SCAN gives Hf5Te4 (I4/m) a density of states within about 0.2 eV of the Fermi energy of 0.531 states/eV per atom.

DFT (LDA) predicts that Fe₄CoRh intermetallic (F4̄3m, cubic) has a density of states within about 0.2 eV of the Fermi energy of 1.444 states/eV per atom, a spin polarization around the Fermi energy of 4.52 % and a maximum local spin moment of 1.933 μB.

r2SCAN+SOC predicts that Ti₂Pd₃Au₄ intermetallic (C2/m, monoclinic) has a density of states within about 0.2 eV of the Fermi energy of 0.421 states/eV per atom.

DFT (LDA) predicts that Hf₂VSSe₅ (Cm, monoclinic) has a density of states within about 0.2 eV of the Fermi energy of 0.529 states/eV per atom, a spin polarization around the Fermi energy of 80.15 % and a maximum local spin moment of 1.071 μB.

DFT (LDA) predicts that the strontium indium silicide Sr₂In₆Si (P3̄m1, trigonal) has a density of states within about 0.2 eV of the Fermi energy of 0.418 states/eV per atom.

DFT (r2SCAN) gives fcc Ga a density of states within about 0.2 eV of the Fermi energy of 0.372 states/eV per atom, an average electron speed at the Fermi level of 16.74 10⁵ m/s and a total-energy difference E − E_Pa3̄ of -22.89 meV/atom.

WC predicts that CoAgCu₂ intermetallic (P2/m, monoclinic) has a density of states within about 0.2 eV of the Fermi energy of 0.828 states/eV per atom, an average electron speed at the Fermi level of 3.112 10⁵ m/s, a spin polarization around the Fermi energy of -60.89 % and a maximum local spin moment of 1.484 μB.

SOGGA predicts that the manganese nickel sulfide MnNi₃S₄ (P4̄3m, cubic) has a density of states within about 0.2 eV of the Fermi energy of 0.526 states/eV per atom.

optPBE-vdW predicts that NbAu₆Ag intermetallic (C2/m, monoclinic) has a density of states within about 0.2 eV of the Fermi energy of 0.490 states/eV per atom.

vdW-DF2 gives YNi2 (Fd-3m) a density of states within about 0.2 eV of the Fermi energy of 0.584 states/eV per atom.

HISS gives InBi2Se4 (R-3m) a density of states within about 0.2 eV of the Fermi energy of 0.582 states/eV per atom.

OFR2 gives RuGa₂ intermetallic (P4/mmm, tetragonal) a density of states within about 0.2 eV of the Fermi energy of 0.524 states/eV per atom and an average electron speed at the Fermi level of 4.655 10⁵ m/s.